Simulation summary

Boltzmann equation in PET-MAD, on a structure that the potential relaxed and DFT didn't run on Sc4Ge3O12 in P-1, No. 2, temperature: 300, grain: 20 finished: mean phonon thermal conductivity κph at 300 K and 20 nm grain size from the Boltzmann transport equation with a machine-learned interatomic potential = 3.12 W/(m·K)
Boltzmann equation in PET-MAD, on a structure that the potential relaxed and DFT didn't run on Al3InP4 in P-43m, No. 215, temperature: 300, grain: 20 finished: mean phonon thermal conductivity κph at 300 K and 20 nm grain size from the Boltzmann transport equation with a machine-learned interatomic potential = 6.45 W/(m·K)
Boltzmann equation in PET-MAD, on a structure that the potential relaxed and DFT didn't run on tin dioxide (SnO2) in Pbcn, No. 60, temperature: 300, grain: 20 finished: mean phonon thermal conductivity κph at 300 K and 20 nm grain size from the Boltzmann transport equation with a machine-learned interatomic potential = 7.61 W/(m·K)
Boltzmann equation in PET-OMat, on a structure that the potential relaxed and DFT didn't run on MnNiZnO4 in P4322, No. 95, temperature: 300, grain: 20 finished: mean phonon thermal conductivity κph at 300 K and 20 nm grain size from the Boltzmann transport equation with a machine-learned interatomic potential = 3.95 W/(m·K)